Simulation summary

Compound, Symmetry, Case, Theory, Remark, Net spin moment of the cell [μB], Largest spin moment on one atom [μB]
Al₃P₂As, "P3m1, No. 156", "As-site Si, 1 in 4", r2SCAN, "doubtful: the moment doesn't fit the electron count, so bands are partly filled on this k-mesh", 0.557, 0.098